Computed values

Crystal  Symmetry  System  Theory  Remark  Formation energy [eV/atom]  lab value
InTe  -  two-dimensional crystal  PBE+D3(BJ)  -  -0.19  -
Sn4S2SeTe  Pm  -  DFT (PBEsol)  -  -0.39  -
cubic AlLaO3  -  -  DFT (PBE)  doubtful: it includes the strain energy of another functional's geometry  -3.26  La2Al2O6 (R-3c): formation enthalpy -3588 kJ/mol (298 K)
Ge2S3Se4Sn2Te  No. 156  (2+2) SL  rev-vdW-DF2  -  -0.22  -
S2Zr  -  two-dimensional crystal  DFT (r2SCAN)  doubtful: it includes the strain energy of another functional's geometry  -1.79  -
BrClN2Th2  No. 11  (2+2) SL  DFT (PBEsol)  -  -2.15  -
Ba2O6RuTi  No. 123  -  DFT (PBE)  -  -2.42  -
CaIr4Zr  No. 51  (2+2) SL  PET-OMAD-S (machine-learned potential)  -  -0.55  -
Au2ErTh  No. 51  (1+1) SL  DFT (PBEsol)  -  -0.76  -
GeScSiV  No. 6  (1+1) SL  WC  -  -0.57  -
tetragonal perovskite O3PbTi  -  -  DFT (PBE)  -  -2.34  formation enthalpy -1198.7 kJ/mol, or -2.4847 eV/atom (macedonite, 298.15 K)
Cd2MgO4Zn  No. 115  (1+1) SL  MACE-MPA-0 (machine-learned potential)  -  -1.63  -
η-AuSn4  No. 68  -  DFT (PBEsol)  doubtful: it includes the strain energy of another functional's geometry  -0.11  AuSn4 (phase not stated): formation enthalpy -9.25 kcal/mol (298.15 K)
Al4Co2IrNi  No. 123  (1+1) SL  DFT (PBEsol)  -  -0.70  -
ZrTaW  Imma  -  DFT (r2SCAN)  -  0.32  -
CdMg3S4  No. 8  -  DFT (PBEsol)  -  -1.22  -